Computed values

[r2SCAN+rVV10//rev-vdW-DF2] Al(iPr-amd)I2 adsorbed on Al/Cu-terminated θ-CuAl2(101), iPr-amd: N,N'-diisopropylacetamidinate (remark: the same calculation in rev-vdW-DF2 missed its lab check on binding energies; some starts fell apart, so it may be short-lived): harmonic free energy of adsorption at 10 Pa (200 °C) = 0.11 eV, harmonic free energy of adsorption at 10 Pa (300 °C) = 0.43 eV, harmonic free energy of adsorption at 10 Pa (400 °C) = 0.76 eV
[r2SCAN+rVV10//rev-vdW-DF2] O2* on Al-terminated NiAl(100) (remark: the same calculation in rev-vdW-DF2 missed its lab check on binding energies; some starts fell apart, so it may be short-lived): harmonic free energy of adsorption at 10 Pa (200 °C) = -2.76 eV, harmonic free energy of adsorption at 10 Pa (300 °C) = -2.52 eV, harmonic free energy of adsorption at 10 Pa (400 °C) = -2.29 eV